Computed values

formula, space group, case, theory, remark, result
hexagonal zirconium ruthenium phosphide, -, under biaxial strain of +1% in the (11-20) plane, r2SCAN meta-GGA, "doubtful: the average over energy may be far from the value at the Fermi level itself, and can even change the other way", density of states N(E) averaged over approximately EF ± 0.2 eV 0.605 states/eV per atom
IrZrSr2O6, C2/m, at a pressure of 6 GPa, DFT (PBEsol), -, density of states N(E) averaged over approximately EF ± 0.2 eV 0.494 states/eV per atom; spin polarization near the Fermi level -22.86 %; largest atomic spin magnetic moment 0.313 μB
AlCoFe2C, P4/mmm, at a pressure of 6 GPa, DFT (PBEsol), -, density of states N(E) averaged over approximately EF ± 0.2 eV 0.949 states/eV per atom; spin polarization near the Fermi level -23.33 %; largest atomic spin magnetic moment 0.716 μB; magnetocrystalline anisotropy energy E_MCA (positive favors an easy axis) -0.022 meV per atom; magnetocrystalline anisotropy energy density (positive for an easy axis) -0.355 MJ/m³; orbital magnetic moment of the most magnetic element 0.009 μB
Au4Bi3Sb, I4/mmm, -, BEEF-vdW, -, density of states N(E) averaged over approximately EF ± 0.2 eV 0.503 states/eV per atom
In2S2Te, R3m, -0.75% uniaxial deformation along [0001], r2SCAN+D3(BJ), -, density of states N(E) averaged over approximately EF ± 0.2 eV 0.229 states/eV per atom; E_strain 0.131 meV per atom; tension-positive uniaxial stress -0.248 GPa
Ca2Co2N3, C2/m, -, r2SCAN meta-GGA, -, density of states N(E) averaged over approximately EF ± 0.2 eV 0.684 states/eV per atom; spin polarization near the Fermi level -7.95 %; largest atomic spin magnetic moment 1.328 μB
Sn2In3PtSr3, P-62m, "uniaxially strained by +1% along [0001], zero transverse strain", mBEEF, -, density of states N(E) averaged over approximately EF ± 0.2 eV 0.371 states/eV per atom
HfTiW2Si4, Pmmm, -, r2SCAN+SOC, -, density of states N(E) averaged over approximately EF ± 0.2 eV 0.492 states/eV per atom